Calculated properties

formula, system, theory, remark, result
the reaction N2H4* → 2 NH2* on Ir(211) precovered with 1.8 CH2CHCH2 per nm², 1.09 nm² cell, optB88-vdW//rev-vdW-DF2, the same calculation in rev-vdW-DF2 missed its lab check on clean surfaces' barriers, "E_a from the adsorbed reactant 0.19 eV; reverse activation barrier from the separately adsorbed products 2.74 eV; change in apparent activation energy relative to the clean surface, both measured from the gas phase 0.52 eV"
reaction Ru(Me-amd)2(CO)2* → Ru(CH3NC(CH3)NCH2)(Me-amd)(CO)2* + H* on Ru(10-15) precovered with 5.9 CO per nm², "1.69 nm² cell, Me-amd: N,N'-dimethylacetamidinate", rev-vdW-DF2, this method missed its lab check on clean surfaces' barriers, E_a from the adsorbed reactant 0.82 eV
CHCHCCHC* → CHCCHC* + CH* on Rh(100), -, RPBE//rev-vdW-DF2, -, E_a from the adsorbed reactant 1.03 eV
formation of Mo(C6H6)(CO)2* and CO* from Mo(C6H6)(CO)3* on molybdenum (110) precovered with NH at an areal density of 9.1 × 10¹⁴ cm⁻², 1.75 nm² cell, rev-vdW-DF2, "this method missed its lab check on clean surfaces' barriers; the layer rearranges into a lower form than its reference; the barrier may be too high, as the path starts above the reactants' lowest state; counts from the reactant's rearranged layer; the top may be too high, as its layer is in a higher form than the reactant's", E_a from the adsorbed reactant 1.21 eV